Crystal, Space group, Case, Functional, Remark, Result, experiment
monoclinic GaAl3PBi3, Cm, -, HSE12s, -, cell volume per atom 29 Å^3/atom, -
cubic Pt6AuMn intermetallic, Fm-3m, -, HSE06, not the ground state, spin polarization near EF -7.62 %; highest spin moment of any atom 4.464 μ_B, -
cubic Zr2RuRh intermetallic, Fm-3m, -, MS-PBEl, -, D(E) averaged from about 0.2 eV below to about 0.2 eV above EF 0.791 states/eV per atom; average Fermi velocity 4.076 10⁵ m/s, -
cubic CaSiF6, Fm-3m, -, PET-MAD-S 1.6 (machine-learned potential), -, ΔHf -3.8 eV/atom, "CaSiF6 (tetragonal): formation enthalpy = -2824 kJ/mol, or -3.659 eV/atom (298.15 K)"
orthorhombic MgCuO2 (magnesium copper oxide), Cmme, +3% [010] uniaxial strain, PBEsol, -, cell volume per atom 9 Å^3/atom, -
tetragonal Rb2CdGeS4, I-4, -, r2SCAN, -, cell volume per atom 29 Å^3/atom, -
cubic TiRe2Mo intermetallic, Fm-3m, -, rSCAN, -, D(E) averaged from about 0.2 eV below to about 0.2 eV above EF 0.331 states/eV per atom; average Fermi velocity 4.326 10⁵ m/s, -
D023 Pd3In, -, "(100) biaxial strain, ε = -2%", PBEsol, without LO-TO splitting, ω_max(Γ) 220 cm⁻¹, -